formula	space group	case	functional	remark	result
Ta3GaC	Cmcm	-	DFT (PBEsol)	-	Debye temperature ΘD from the average sound velocity 375.9 K
MnCoZn4	P4/mmm	uniaxial ε_[100] = -3%, ε⊥ = 0	DFT (PBEsol)	doubtful	spin polarization ratio near the Fermi energy -11.69 %
In2ScAl2N5	R3m	-	MACE-MPA-0 (machine-learned potential)	-	E_form -0.77 eV atom⁻¹
A15 Mo3Sn	-	-3% biaxial strain in (001), no Poisson relaxation	CHGNet 0.3.0 (machine-learned potential)	-	strain energy 40.76 meV atom⁻¹; average in-plane stress (tensile positive) -14.55 GPa